Simulation summary

## B migration at Cu(100) (toward the bulk), 1.7 B atoms/nm², from the lowest-energy site within 2.15 Å below the surface to the lowest-energy site at a depth of 2.15–4.3 Å
r²SCAN+rVV10 on rescaled rev-vdW-DF2 geometries results
remark: not checked against measurements; a host atom moved far off its site; metastable, as a structure with a displaced host atom lies lower; a whole plane shifted sideways, so it may depend on the slab's size
overall ΔE‡ (no ZPE correction): 0.98 eV

## amorphous In-Zn oxide (In:Zn = 1:2), O atom (bonded to 2 In and 3 Zn at 1.97 to 2.53 Å), defect-free, quenched sample 7
LAK on r²SCAN geometries results
remark: such values missed their lab check; a learned potential made the glass
¹⁷O quadrupolar coupling constant C_Q: -2.29 MHz

## surface reaction CoH(PF₃)₄(ads) → Co(PF₃)₄(ads) + H(ads) on Co/Si-terminated CoSi(100) initially covered with 5.1 P adatoms per nm², lateral cell area: 1.56 nm²
harmonic transition-state theory on RPBE//rev-vdW-DF2 results
remark: the surface itself rearranges
log10 of the site-normalized backward rate constant in s⁻¹ at unit coverages, 300 °C: 8.1

## monoclinic ZrO2 (P21/c), Ti on Zr's site next to a vacancy of O, charge +1, spin 1/2, on the O site with 3 Zr at a mean 2.09 Å, about C1 symmetry, nucleus: O with 1 Ti at 2.09 Å and 3 Zr at 2.16 to 2.30 Å, 2.09 Å from the atom with the most spin
HSE06 hybrid DFT results
¹⁷O isotropic hyperfine coupling constant: 2.87 MHz
¹⁷O anisotropic hfi parameter (A∥ − a)/2: -1.39 MHz
electric quadrupole interaction constant eQV_zz/h of O-17: 1.14 MHz
quadrupolar asymmetry parameter η_Q: 0.79
∫(ρ↑ − ρ↓) dV over the atom's Voronoi cell: 0.007 electrons
l = 1 component of the spin population in the atom's PAW sphere: -0.005 electrons